compound  space group  functional  cesium 5p occupation number per atom  cesium 5p band centre (filled states only, valence band top at zero) [eV]  barium 5p occupation number per atom  barium 5p band centre (filled states only, valence band top at zero) [eV]  indium 5s occupation number per atom  indium 5s band centre (filled states only, valence band top at zero) [eV]
Cs2BaIn2Br6  No. 12  r²SCAN+rVV10  6.0  -7.83  6.0  -12.41  1.7  -2.80